Calculated properties

Formula, Space group, Case, Theory, Remark, Result
CdZn₄Se₅, "I4̄m2, No. 119", -, perturbation theory (r2SCAN), -, electronic contribution to the dielectric constant as entered in AMSET 6.4
ZnAl₂GeN₄, "Pmn2₁, No. 31", (100) surface plane, DFT (r2SCAN), -, E_surf 2.2 J/m2
CuPt-ordered Ga₂AsP, -, -, r2SCAN+rVV10, -, LTC in the direction of easiest heat flow at 300 K from the phonon Boltzmann equation at the r2SCAN level 44.28 W/m·K
rock-salt zirconium mononitride, "Fm3̄m, No. 225", -, DFT (PBEsol), -, magnetic moment 0.0 μB/atom
YMnGaO5, Pbam, -, DFT (r2SCAN), -, maximum atomic magnetic moment μ_max 2.49 μB; μ_0M_s 0.00 T; min(E_non-FM) − EFM -1 meV per magnetic atom
Mg₁₄GaBi, "P6̄m2, No. 187", -, DFT (r2SCAN), -, elastic shear modulus 18 GPa; modulus of elasticity in tension 47 GPa
CaBeSn2As4, I-4, -, Slack's formula on r2SCAN+rVV10's elastic constants, -, phonon thermal conductivity at T = 300 K (Slack model) 0.749 W/m·K
double perovskite YNMO, -, temperature: 300, Boltzmann equation in the hybrid HSE06, without scattering by spins, "HSE06 lattice thermal conductivity κ_lat at 300 K, averaged over x, y and z 7.18 W/m·K; smallest eigenvalue of κ_lat (HSE06, phonon BTE, T = 300 K) 6.73 W/m·K; HSE06 Boltzmann-transport lattice thermal conductivity anisotropy (highest/lowest direction) at 300 K 1.13"
Pd₁₂Te, "R3̄, No. 148", -, DFT (PBEsol), -, average volume per atom 15 Å3/atom
Ni₃Mo₂O₈(TeO₃), "C2/m, No. 12", -, r2SCAN+U, -, magnetic moment 0.0 μB/atom
ZnIn₂SeS₃, "P2/m, No. 10", -, r2SCAN+rVV10, -, theoretical VBM–CBM gap 1.9 eV
Ti2TaSn, Cmcm, -, DFT (r2SCAN), -, volumetric mass density 9.17 g/cm³; E_hull (compound itself excluded from the hull) -7 meV atom⁻¹; crystal binding energy relative to isolated atoms 5.41 eV/atom; total density of states (TDOS) at EF 0.86 per eV per atom